Within r2SCAN+rVV10, substitutional Mo on the Nb site at the 180° (11-20) domain wall of LiNbO3 (R3c) (Y wall, defect charge +1 e, site (0, 0, 0) of the paraelectric rhombohedral parent cell, A_wall = 82 Å² per defect) is found to have a shortest bond of Mo (at its best place at the wall) of 1.79 Å, a Bader charge of Mo (at its best place at the wall) of 2.88 e, a shortest bond of Mo (in its preferred domain) of 1.79 Å and a Bader charge of Mo (in its preferred domain) of 2.88 e.